Computed values

When ScGe2SbSe5 (Cm) is calculated with GGA-PBEsol, the volume is 24.1 Å³ per atom.